DFT results

Crystal  Symmetry  System  Functional  Remark  Result
aluminium arsenide  F-43m  PKA on the Al sublattice, bonded to 4 As, 144-atom cell at 0 K, kicked along [0.27 -0.77 1], 48° from pointing at a bonded neighbour, on a line that passes 1.0 Å from the Al atom 3.9 Å ahead  r2SCAN molecular dynamics  not checked against measurements  threshold displacement energy for any permanent damage 10.4 eV; displacement threshold energy E_d for creating a Frenkel pair of any atom 10.4 eV
antimony tritelluride  -  PKA on the Sb sublattice, tetradymite structure, bonded to 6 Te, 140-atom cell at 0 K, at r2SCAN+rVV10's lattice, kicked about 3° off [0001], 53° from pointing at a bonded neighbour, on a line that passes 2.2 Å from the Te atom 4.8 Å ahead  r2SCAN molecular dynamics  not checked against measurements; an atom ends near the limit at which its site counts as vacant  displacement threshold energy E_d for creating a Frenkel pair of any atom 4.19 eV
HfO2  -  recoiling Hf atom, monoclinic baddeleyite structure, axes a < b < c, β = 99°, bonded to 7 O, 192-atom cell at 0 K, kicked about 3° off the line of one of its bonds, towards that neighbour, 3° from pointing at a bonded neighbour, 112° from the c axis, on a line that passes 0.2 Å from the O atom 2.0 Å ahead  r2SCAN molecular dynamics  this method missed its lab check in oxides  threshold displacement energy for any permanent damage 49.1 eV; displacement threshold energy E_d for creating a Frenkel pair of any atom 49.1 eV
tungsten(IV) selenide  -  PKA on the Se sublattice, 2H polytype, bonded to 3 W, 150-atom cell at 0 K, at r2SCAN+rVV10's lattice, kicked about 3° off [0001], 47° from pointing at a bonded neighbour, on a line that passes 0.2 Å from the Se atom 3.3 Å ahead  r2SCAN molecular dynamics  not checked against measurements  threshold displacement energy for any permanent damage 41.0 eV; displacement threshold energy E_d for creating a Frenkel pair of any atom 41.0 eV
molybdenum(IV) sulfide  -  PKA on the Mo sublattice, 2H polytype, bonded to 6 S, 150-atom cell at 0 K, at r2SCAN+rVV10's lattice, kicked about 3° off [10-10], 65° from pointing at a bonded neighbour, on a line that passes 1.4 Å from the Mo atom 2.8 Å ahead  r2SCAN molecular dynamics  not checked against measurements  threshold displacement energy for any permanent damage 49.1 eV; displacement threshold energy E_d for creating a Frenkel pair of any atom 49.1 eV